DFT results

α-Bi2O2(SeO3) (#39) by HSE => theoretical direct band gap 4.06 eV
MgZnSeS (#156), neutral zinc-site vacancy by r²SCAN => total magnetic moment difference (cell with one vacancy minus perfect cell) 1.94 μ_B
Cs2KYH6 (#4), (100)-oriented surface by r²SCAN => E_surf 0.26 J/m^2
ZnBe3Te4 (#186), arsenic dopant on a tellurium site by r2SCAN, against HSE06's band edges => acceptor ionisation energy (E_A − E_V) 0.12 eV, energy separation between the deepest defect level and the nearest band edge 0.12 eV